First-principles data

Calculations on TiPd9Al2 in P4/mmm with r2SCAN yield a CIE L* of 85, an a* value of -2, a CIELAB yellow-blue coordinate b* of 5 and a chroma in the CIE L*a*b* colour space of 6.

Calculations on YCoGe3 in Cmmm with r2SCAN yield a CIE L* of 74, an a* value of -1, a CIELAB yellow-blue coordinate b* of 2 and a chroma in the CIE L*a*b* colour space of 2.

With r2SCAN, we obtain for ZrNbNi2Ge4 in P4mm a CIE L* of 78, an a* value of 3, a CIELAB yellow-blue coordinate b* of 0.00 and a chroma in the CIE L*a*b* colour space of 3.

Calculations on Ga2Au8Y in C2/m with r2SCAN yield a CIE L* of 85, an a* value of 0.00, a CIELAB yellow-blue coordinate b* of 4 and a chroma in the CIE L*a*b* colour space of 4.

With r2SCAN, we obtain for SnAlTi4 in C2/m a CIE L* of 78, an a* value of 0.00, a CIELAB yellow-blue coordinate b* of 2 and a chroma in the CIE L*a*b* colour space of 2.

With r2SCAN, we obtain for Pt4La2Ge3As in P-4m2 a CIE L* of 75, an a* value of -1, a CIELAB yellow-blue coordinate b* of 8 and a chroma in the CIE L*a*b* colour space of 8.

With r2SCAN, we obtain for Sc3SiC3 in Cmcm a CIE L* of 67, an a* value of -2, a CIELAB yellow-blue coordinate b* of 1 and a chroma in the CIE L*a*b* colour space of 3.

Calculations on Ga2Zn3Ag3 in C2/m with r2SCAN yield a CIE L* of 89, an a* value of 1, a CIELAB yellow-blue coordinate b* of -2 and a chroma in the CIE L*a*b* colour space of 2.

Calculations on ScGeSi in Cmcm with r2SCAN yield a CIE L* of 78, an a* value of 3, a CIELAB yellow-blue coordinate b* of 0.00 and a chroma in the CIE L*a*b* colour space of 3.

Calculations on ZnPdNiMg in F-43m with r2SCAN yield a CIE L* of 81, an a* value of -5, a CIELAB yellow-blue coordinate b* of 4 and a chroma in the CIE L*a*b* colour space of 6.

Calculations on Cu2AuAlSe4 in I-42m with r2SCAN yield a CIE L* of 30, an a* value of 13, a CIELAB yellow-blue coordinate b* of -22 and a chroma in the CIE L*a*b* colour space of 25.

Calculations on Nb14IrGa in Cmmm with r2SCAN yield a CIE L* of 83, an a* value of 1, a CIELAB yellow-blue coordinate b* of 6 and a chroma in the CIE L*a*b* colour space of 6.

With r2SCAN, we obtain for Pt3NiSr2Ge4 in P-4m2 a CIE L* of 80, an a* value of 4, a CIELAB yellow-blue coordinate b* of 8 and a chroma in the CIE L*a*b* colour space of 9.

Calculations on Zn4MgBa2Ge3 in P-4m2 with r2SCAN yield a CIE L* of 77, an a* value of -1, a CIELAB yellow-blue coordinate b* of 0.00 and a chroma in the CIE L*a*b* colour space of 1.

With r2SCAN, we obtain for Al2Ir3Hf in P4/mmm a CIE L* of 74, an a* value of -2, a CIELAB yellow-blue coordinate b* of -4 and a chroma in the CIE L*a*b* colour space of 4.

With r2SCAN, we obtain for RhPt in R-3m a CIE L* of 92, an a* value of 0.00, a CIELAB yellow-blue coordinate b* of 3 and a chroma in the CIE L*a*b* colour space of 3.